First-principles data

Calculations on a neutral rhodium monovacancy (V_Rh) in Cu4RhTa (No. 216) (24-atom cell, from the pure elements) with r²SCAN yield a defect formation enthalpy ΔH_f of 3.54 eV.
Calculations on a neutral silver self-interstitial (Ag_i) in BiAgOSe (No. 129) (32-atom cell, from the pure elements) with PET-OMat-S (machine-learned potential) yield a defect formation enthalpy ΔH_f of 1.28 eV.
Calculations on neutral zirconium on the scandium site (Zr_Sc) in SnZrScC (No. 187) (32-atom cell, from the pure elements) with PET-OMAD-S (machine-learned potential) yield a defect formation enthalpy ΔH_f of -0.33 eV.
Calculations on neutral vanadium on the molybdenum site in MoV2 (No. 227) (24-atom cell, Mo-rich) with rSCAN (remark: doubtful: it includes the strain energy of another functional's geometry) yield a defect formation enthalpy ΔH_f of 0.00 eV.
With HSE, we obtain for a neutral titanium monovacancy (V_Ti) in D019 Al3Ti (48-atom cell, Al-rich) (remark: doubtful: it includes the strain energy of another functional's geometry) a defect formation enthalpy ΔH_f of -0.39 eV.
With r²SCAN, we obtain for a neutral lanthanum monovacancy (V_La) (site 1 of 4) in Y2La9Ca (No. 123) (24-atom cell, from the pure elements) a defect formation enthalpy ΔH_f of 1.30 eV.
With r²SCAN, we obtain for a neutral germanium self-interstitial (Ge_i) in ordered Ge0.6Si0.4 (No. 141) (30-atom cell, Ge-rich) a defect formation enthalpy ΔH_f of 4.05 eV.
With PET-OMat-S (machine-learned potential), we obtain for a neutral aluminum monovacancy (V_Al) (site 3 of 4) in Al4In2N3P3 (No. 156) (48-atom cell, from the pure elements) a defect formation enthalpy ΔH_f of 4.77 eV.
Calculations on a neutral Zn-on-Ti antisite (site 1 of 3) in Ti5Ru6Zn (Immm) (24-atom cell, from the pure elements) with HSE (remark: doubtful: it includes the strain energy of another functional's geometry) yield a defect formation enthalpy ΔH_f of 2.22 eV.
Calculations on a neutral B-on-Fe antisite (site 1 of 3) in Fe7B3 (P63mc) (40-atom cell, Fe-rich) with r²SCAN yield a defect formation enthalpy ΔH_f of 3.04 eV.
Calculations on a neutral titanium monovacancy (v_Ti) (site 4 of 5) in V3Ti5C4 (No. 8) (36-atom cell, from the pure elements) with HSE (remark: doubtful: it includes the strain energy of another functional's geometry) yield a defect formation enthalpy ΔH_f of 4.83 eV.
Calculations on neutral aluminum on the palladium site (Al_Pd) (4-fold site) in Al4CuPd3La2 (No. 115) (30-atom cell, from the pure elements) with r²SCAN yield a defect formation enthalpy ΔH_f of 0.84 eV.
With r²SCAN, we obtain for neutral tantalum on the hafnium site (Ta_Hf) (site 2 of 2) in a sheet of TaHf3Se8 (36-atom cell, from the pure elements) a defect formation enthalpy ΔH_f of 2.04 eV.
Calculations on a neutral B vacancy in YNi5B2 (Immm) (32-atom cell, from the pure elements) with HSE (remark: doubtful: it includes the strain energy of another functional's geometry) yield a defect formation enthalpy ΔH_f of 1.78 eV.
With BEEF-vdW, we obtain for a neutral Co vacancy (site 5 of 6) in Co3Cu2 (Cm) (30-atom cell, Cu-rich) (remark: doubtful: it includes the strain energy of another functional's geometry) a defect formation enthalpy ΔH_f of 1.27 eV.
Calculations on neutral copper on the vanadium site (Cu_V) in Al2Cu5V (No. 47) (32-atom cell, from the pure elements) with r²SCAN yield a defect formation enthalpy ΔH_f of 0.10 eV.
Calculations on a neutral phosphorus monovacancy (V_P) (next to 3 Al and 1 Ga) in Al2GaP3 (No. 156) (24-atom cell, from the pure elements) with LDA yield a defect formation enthalpy ΔH_f of 3.87 eV.
Calculations on a neutral sulfur monovacancy (V_S) in AlAgGeS4 (No. 82) (35-atom cell, from the pure elements) with MACE-MPA-0 (machine-learned potential) yield a defect formation enthalpy ΔH_f of 2.10 eV.
Calculations on a neutral silver monovacancy (V_Ag) (next to 9 Ag and 3 Au) in Ag3Au (No. 12) (36-atom cell, Ag-rich) with GGA-PBEsol yield a defect formation enthalpy ΔH_f of 0.94 eV.
Calculations on a neutral zinc self-interstitial (Zn_i) in GaZnAg6 (No. 123) (32-atom cell, from the pure elements) with HSE (remark: doubtful: it includes the strain energy of another functional's geometry) yield a defect formation enthalpy ΔH_f of 2.04 eV.
With GGA-PBEsol, we obtain for neutral magnesium on the aluminum site (Mg_Al) (site 2 of 3) in Al4Au3MgCa2 (No. 115) (30-atom cell, from the pure elements) a defect formation enthalpy ΔH_f of 0.27 eV.
Calculations on a neutral platinum monovacancy (V_Pt) in Al4Pt2Co (No. 166) (28-atom cell, from the pure elements) with OFR2 (remark: doubtful: it includes the strain energy of another functional's geometry) yield a defect formation enthalpy ΔH_f of 3.49 eV.
Calculations on a neutral titanium monovacancy (V_Ti) (site 1 of 4) in Al2WTi4C3 (No. 160) (40-atom cell, from the pure elements) with r2SCAN+SOC yield a defect formation enthalpy ΔH_f of 6.40 eV.
Calculations on a neutral yttrium monovacancy (V_Y) in Sc7Y (No. 225) (32-atom cell, Y-rich) with LDA (remark: doubtful: it includes the strain energy of another functional's geometry) yield a defect formation enthalpy ΔH_f of 2.38 eV.